HSE06 gives TiPb (Cmcm) a computed band gap of 0.00 eV.